Calculated properties

According to DFT (r2SCAN), the bound Ar–vacancy pair, with the vacancy on the Al site, in titanium aluminide [P4/mmm, no. 123] (Ar adjacent to 4 Ti and 4 Al) (remark: not checked against measurements; run without spin, though r2SCAN would give the crystal moments) has a vacancy trapping energy of interstitial argon neglecting zero-point energy (positive when trapping is favorable) of 4.64 eV and an Eb of interstitial Ar to the vacancy (with ZPE, Eb > 0 for attraction) of 4.66 eV.